Computed values

S at the Σ3(112)[11̄0] symmetric tilt GB in fcc Rh, interstitial impurity, 1.41 impurity atoms per nm² by PBEsol + Landauer transport (remark: the same calculation in r2SCAN missed its lab check on pure metals' clean boundaries; may not be converged) => solute contribution to the specific grain boundary resistance -0.014 fΩ m², resistance–area product (RA) 0.371 fΩ m², 1 − T̄ (T̄ = mean electron transmission probability) 46.0 %, area-normalized Landauer conductance 1.239 ×10¹⁵ S/m²
dissociative electron attachment to gas-phase Si(OH)₄ forming OH⁻ and Si(OH)₃ by CCSD(T)//ωB97X-D3(BJ) (remark: not checked against measurements) => thermochemical threshold Eth(0 K) 4.14 eV
intermediate in the aqueous cleavage of the Si-N bond of Si(NHSiH3)2F-NHSiH3 (a cluster model of silicon nitride) by H2SO4, 3 further explicit waters, etchant at 1 mol/L, its parts already together, associative path; at this point: adduct by ωB97M-V/SMD//B3LYP-D4 => Wiberg index of the scissile Si–N bond to the leaving group 0.51, partial charge on the central Si from IAO population analysis 1.79 e, charge of the departing N atom in the intrinsic atomic orbital basis -0.94 e, new-bond Si–O Wiberg index 0.44
non-crystalline HfO₂ carrying 6.7 OH per nm² of surface, Cl atom (bonded to Hf of the surface) of reacted HCl (split into Cl (on Hf) and H (on O)), surface concentration Γ = 0.84 nm⁻² by r2SCAN ΔSCF on r2SCAN+rVV10 geometries (remark: not checked against measurements; one small patch, and a learned potential made the glass; other products may be lower) => chemical shift ΔEb of the chlorine 2p3/2 binding energy relative to chlorine bonded to hydrogen in HCl vapour -4.42 eV, initial-state component of the Cl 2p3/2 binding energy shift with respect to Cl bound to H in gaseous HCl -2.09 eV, electronic relaxation part of the chlorine 2p3/2 XPS shift, referenced to Cl attached to H in HCl vapour -2.33 eV